Computed values

smithsonite (zinc carbonate), at 5 GPa
functional: DFT-LDA
theoretical E_gap: 3.79 eV

GeAs2S2Te2 [Imm2], at 4 GPa
functional: r2SCAN+rVV10
theoretical E_gap: 0.00 eV